Simulation summary

Formula	Symmetry	Theory	Result
Mg3Ga2N4	P42/n	r2SCAN	calculated smallest direct gap 1.81 eV
BeB2C2	Pnnm	r2SCAN	ΔHf 0.1 eV/atom